Calculated properties

Formula; Case; Method; Remark; Free energy of the pre-reaction complex with respect to the isolated reactants at 25 °C [kJ mol⁻¹]; Gibbs energy change from the separated reactants to the first intermediate (adduct) at 25 °C [kJ mol⁻¹]; Gibbs energy change from the separated reactants to transition state 2 (Si–Si bond scission) at 25 °C [kJ mol⁻¹]; G(INT2) − G(separated reactants) at 25 °C (bond broken, new group on the center) [kJ mol⁻¹]; Gibbs free energy of TS3 (H transfer) relative to the separated reactants at 25 °C [kJ mol⁻¹]; Free energy of the product complex with respect to the isolated reactants at 25 °C [kJ mol⁻¹]
Si-Si scission by H2O(l) (Si model cluster: SiH(SiH3)(OH)-SiH3); in neat water with 3 additional explicit waters, associative route; LC-ωPBE-D3(BJ)/SMD//B3LYP-D4; this method missed its lab check; 11.8; 97.4; 114.8; 97.4; 101.5; -74.1